Calculations on single Sb atom on S-deficient freestanding monolayer 1T-HfS₂, with a closest pair of S atoms removed from the top and bottom surfaces (at the transition state for passing through) with r²SCAN+rVV10 yield a distance of the atom from the monolayer mid-plane of 0.00 Å, a Bader partial charge of antimony of -0.49 e, a r_min(Sb–Hf) of 2.63 Å and an energy penalty for distorting the sheet of 1.68 eV. Calculations on K adatom on free-standing single-layer 1H-MoS₂ containing three empty S columns about one ring (at the transition state for passing through) with r²SCAN+rVV10 yield a distance of the atom from the monolayer mid-plane of 0.00 Å, a Bader partial charge of potassium of 0.57 e, a Hirshfeld magnetic moment of K of 0.01 Bohr magnetons, a M_tot of 1 Bohr magnetons, a r_min(K–Mo) of 2.37 Å and an energy penalty for distorting the sheet of 2.34 eV. With r²SCAN+rVV10, we obtain for single Hf atom on suspended monolayer h-BN with a six-atom nanopore (one ring missing), 6 rim atoms each saturated by one H (at the transition state for passing through) a distance of the atom from the monolayer mid-plane of 0.57 Å, a Bader partial charge of hafnium of 1.14 e, a Hirshfeld magnetic moment of Hf of 1.37 Bohr magnetons, a M_tot of 2 Bohr magnetons, a r_min(Hf–H) of 1.96 Å and a r_min(Hf–N) of 2.30 Å. With r²SCAN+rVV10, we obtain for one Li atom on free-standing monolayer h-BN with a single B vacancy, at 6% biaxial tension (at the transition state for passing through) a distance of the atom from the monolayer mid-plane of 0.00 Å, a Bader partial charge of lithium of 0.88 e, a Hirshfeld magnetic moment of Li of 0.07 Bohr magnetons, a M_tot of 2 Bohr magnetons, a r_min(Li–N) of 1.86 Å and an energy penalty for distorting the sheet of 0.16 eV.